First-principles data

r2SCAN predicts that alpha-elemental boron in R-3m, rhombohedral has a lowest Γ-point phonon frequency excluding acoustic modes (imaginary reported as negative) of 487.0 cm^-1, a mean phonon thermal conductivity κph at a temperature of 300 K of 117.6 W/m-K, a κph(300 K) perpendicular to the c axis of 89.61 W/m-K, a lattice thermal conductivity κL along c at room temperature of 173.6 W/m-K and a Tr(κL)/3 at room temperature with zero isotopic mass variance of 137.2 W/m-K. In experiments on B (β, R-3m), the thermal conductivity is 0.27 W/(cm K), or 27 W/(m K) (single crystal, 290 K, averaged over crystal directions). In experiments on B (β-rhombohedral, R-3m), the thermal conductivity is 0.276 W/(cm K) (polycrystal, 300 K, recommended value, high purity).